Computed values

formula, symmetry, lab value, theory, result
Mo2N, I41/amd, "Mo2N (phase not stated): band gap = 0 eV (a metal, no gap)", GGA-PBE, calculated bandgap 0.00 eV
orthorhombic vanadium(III) chloride (VCl3), Fddd, -, GGA-PBE, maximum local magnetic moment 1.75 μB; saturation magnetization 0.23 T; modulus of the electron spin polarization P(EF) 100 %; energy by which FM order is favored over the best competing order 17 meV per magnetic atom
monoclinic Ba2BO6N, P2_1/m, -, r²SCAN, heat of formation -2.19 eV atom⁻¹
tetragonal Mo2LaKO8, I-4, -, r²SCAN, ρ_calc 4.66 g/cm3; energy above the convex hull of competing phases -36 meV/atom; cohesive energy 5.87 eV atom⁻¹